First-principles data

monoclinic As2Se3 (C2/m), sheet, layer number N = 1 / PBE+D3(BJ) / conduction band minimum below the vacuum level: 4.35 eV
TaNbN (P4/nmm), (100) surface, 4.7 Å film / DFT (PBE) / specific surface energy: 2.42 J/m2
Ta2Si (I4/mcm), (101) surface, 7.9 Å film / DFT (PBE) / workfunction: 4.04 eV
Ge5SnN8 (Pm), neutral Ge vacancy (site 1 of 5), 28-atom cell / DFT-LDA / total spin magnetic moment of the cell: 4 μB / maximum atom-resolved spin moment: 0.668 μB
orthorhombic In2Ag3Zr3 (Pmm2) / DFT (r2SCAN) / electronic density of states near the Fermi level (within about 0.4 eV): 0.791 states/eV per atom
monoclinic Al4ZrBaSi3Ge (Pm) / RPBE (remark: doubtful: it includes the strain energy of another functional's geometry) / formation energy referenced to the P2/m phases of BaZrAl4Ge4 and BaZrAl4Si4: 2.619 meV atom⁻¹
(010) orthorhombic CrVAs2 surface (Pmc2_1), 12.3 Å thick layer / DFT (PBEsol) / mean distance to the closest neighbouring atom: 2.359 Å / geometric slab thickness excluding atomic radii: 10.55 Å / closest atom–atom distance: 2.286 Å
rhombohedral InMg4Sb (R-3m), Ga replacing Sb, 1 in every 4 substituted / DFT (PBEsol) / a-axis lattice constant: 4.736 Å / lattice parameter c: 23.41 Å / mean dopant–neighbour distance over the 8 closest atoms: 2.799 Å / change in average atomic volume: -2.399 %
ordered Mg0.5Hg0.5Br2, sheet / DFT (PBE) / a-axis lattice constant: 3.988 Å / b lattice parameter: 6.991 Å / mean distance to the closest neighbouring atom: 2.742 Å / vertical height h between the lowest and highest atoms: 3.143 Å / mean Mg–neighbor distance (6 nearest neighbors): 2.724 Å
ZrGeSi (F222), (110) surface, 8.9 Å film / DFT (PBEsol) / mean distance to the closest neighbouring atom: 2.628 Å / geometric slab thickness excluding atomic radii: 8.037 Å / closest atom–atom distance: 2.538 Å
LaPt2Zn (P63/mmc), Al substituting for Zn (site 1 of 3), 1 in 6 / DFT (PBE) / electronic density of states near the Fermi level (within about 0.4 eV): 0.475 states/eV per atom
rhombohedral Bi2Te3 (R-3m), sheet, layer number N = 1 / MACE-MPA-0+D3(BJ) (machine-learned potential) / cleavage energy: 0.49 J/m2
rhombohedral GeSb2Te4 (R3m) / DFT-LDA / volume: 29.8 Å3/atom
monoclinic ordered In0.4Sc0.6N (C2/m) / PET-MAD-S 1.6 (machine-learned potential) / volume: 11.8 Å3/atom
rhombohedral ordered Sc0.5Ga0.5N (R-3m), neutral Ga monovacancy, biaxially strained by +1% in the (0001) plane ({111} in cubic notation), cell of 28 atoms / HSEsol / theoretical largest eigenvalue gap in the neighborhood of the Fermi level: 2.176 eV / theoretical electronic gap between occupied and empty levels: 0.000 eV / maximum atom-resolved spin moment: 0.297 μB
Cs3TaO8 (I-42m), F substituting for O (site 1 of 2), 1 in 16 / DFT (r2SCAN) / a-axis lattice constant: 7.447 Å / lattice parameter c: 8.575 Å / ⟨dNN⟩ at the dopant site: 2.018 Å / change in average atomic volume: 3.227 %
tetragonal ordered Sc0.5In0.5N (P4/nmm), neutral Sc monovacancy, 32 atoms per supercell, pure elements as reference / MACE-MPA-0 (machine-learned potential) / E_form: 6.65 eV
trigonal Ge2SiC (P3m1) / DFT (r2SCAN) / a-axis lattice constant: 3.558 Å / lattice parameter c: 6.021 Å
rhombohedral ZnSnSSe (R3m), sheet, layer number N = 1 / HSE06@PBE / theoretical minimum direct band gap: 2.803 eV
dhcp Pd / DFT (PBEsol) / a-axis lattice constant: 2.734 Å / lattice parameter c: 9.022 Å / volumetric mass density: 12.11 g/cm³ / mean distance to the closest neighbouring atom: 2.734 Å / closest atom–atom distance: 2.734 Å [expt.: Pd (fcc, Fm-3m): density 11.99 g/cm³ (293.15 K)]
orthorhombic In2Sc3YN6 (Pmm2), neutral Sc on the In site (site 2 of 2), 24 atoms per supercell, pure elements as reference / DFT (PBEsol) / E_form: -4.56 eV
TaBiSe4, sheet / DFT (PBE) / workfunction: 5.38 eV
HfGe2 (Cmcm), Bi substituting for Ge (6-fold site), 5% Bi / DFT (PBEsol) / a-axis lattice constant: 3.824 Å / b lattice parameter: 14.84 Å / lattice parameter c: 3.789 Å / mean dopant–neighbour distance over the 6 closest atoms: 2.872 Å / change in average atomic volume: 2.531 %
monoclinic ordered Mg0.5Zn0.5Cl2 (P2/m) / HSE06@PBE / theoretical minimum direct band gap: 5.849 eV